Computed values

r²SCAN+rVV10 run on Ti2ZrS5Se (Cm) finished: volume = 21.1 Å³/atom
GGA-PBEsol run on double perovskite La2MgGeO6 finished: volume = 11.6 Å³/atom
GGA-PBEsol run on VZnN2 (R-3m) finished: volume = 9.1 Å³/atom
r2SCAN meta-GGA run on LiHgBiF6 (P3) finished: volume = 12.2 Å³/atom